DFT results

GGA-PBEsol run on Li₂NbSbO₆ (space group No. 148) finished: hole mass (harmonic mean over directions) = 2.002 m_e, shear modulus (Hill average) = 99.90 GPa, Young's modulus (Hill average) = 244.7 GPa, elastic constant C11 = 271.4 GPa, elastic constant C12 = 54.44 GPa
HSE run on Ti2Pd3 (space group C2/m) (remark: doubtful: it relaxed to a cell whose proportions differ from the given one's by over 8%) finished: calculated band gap = 0.00 eV
HISS run on CrAu₄ (space group No. 12), +3% (001) biaxial strain finished: calculated band gap = 0.00 eV
HSE06+D3(BJ) run on TaMoS₃Te (space group No. 156) finished: density of states within about 0.2 eV of the Fermi level = 0.192 states/eV per atom, spin polarisation near the Fermi level = -74.11 %, largest spin moment on one atom = 0.373 μB